DFT results

the (11-20) intermetallic Co5Pd3 surface [R3m] (5.2 Å film) was studied in r2SCAN+rVV10, where its average DOS within approximately ±0.2 eV of the Fermi level equals 0.722 states/eV per atom, its spin polarization near the Fermi level equals -53.93 % and its maximum site-projected spin moment equals 2.247 μ_B.